{"formula": "Fe-Pt-Ni compound FePt2Ni8", "sg": "C2/m, no. 12", "xc": "DFT-HSE06", "computed electronic band gap [eV]": 0.00}
{"formula": "CsRbSb2S4 (100) surface", "sg": "C2, no. 5", "case": "slab thickness = 19.7 Å", "xc": "HSEsol", "valence band maximum below the vacuum level [eV]": 5.02}
{"formula": "Fe10Si", "sg": "C2/m", "xc": "DFT-PBEsol", "bulk modulus B [GPa]": 220}
{"formula": "Mo-Co-Al compound MoCo2Al", "sg": "Fm-3m, no. 225", "case": "(110)-oriented surface, slab thickness = 4.1 Å", "xc": "PBEsol+SOC", "remark": "doubtful: it includes the strain energy of another functional's geometry", "γ_surf [J/m2]": 2.21}
{"formula": "ZrSSe", "sg": "Pmn2_1, no. 31", "xc": "r2SCAN+D3(BJ)", "harmonic mean of the directional hole effective masses [m_e]": 0.341}
{"formula": "PbO (lead monoxide)", "sg": "P6_3mc, no. 186", "xc": "TM", "computed maximum bandgap in the neighbourhood of the Fermi energy [eV]": 1.485, "computed ε(lowest unoccupied) − ε(highest occupied) [eV]": 1.485, "measured": "PbO (phase not stated): band gap 1.9 eV (298 K)"}
{"formula": "rock-salt zirconium monocarbide", "case": "Mo_Zr, on 1 of 16 sublattice sites", "xc": "OFR2", "mean density of states in a window of roughly ±0.4 eV centred on EF [states/eV per atom]": 0.233}
{"formula": "Ni2In3", "sg": "P-3m1", "case": "Bi substituting for In (11-fold site), 1 in 18", "xc": "GAM", "remark": "doubtful: it includes the strain energy of another functional's geometry", "substitutional energy [eV]": 0.53}
{"formula": "PtPd3Te4Se4", "sg": "Cm", "xc": "LAK", "mean density of states in a window of roughly ±0.4 eV centred on EF [states/eV per atom]": 0.388}
{"formula": "full-Heusler FeCo2Ga", "xc": "DFT-PBEsol", "mean density of states in a window of roughly ±0.2 eV centred on EF [states/eV per atom]": 0.288, "average vF [10⁵ m/s]": 5.896, "spin polarisation near the Fermi level [%]": 51.62, "maximum atom-resolved spin moment [μB]": 2.764}
{"formula": "ZnSbI", "sg": "Cmcm, no. 63", "case": "2D sheet, number of layers: 2", "xc": "HSE06+D3", "cleavage energy [J/m2]": 0.14}
{"formula": "Ba2GeAs2", "sg": "P2_1/c, no. 14", "case": "Sb_As (site 2 of 2), on 1 of 16 sublattice sites", "xc": "PET-OMat-S (machine-learned potential)", "substitutional energy [eV]": 0.34}